DFT results

InSbTe3 (space group Pnma) / r²SCAN+rVV10 / hole effective mass along b 0.24 m_0 / hole effective mass along c 1.2 m_0 / a-axis hole effective mass 1.2 m_0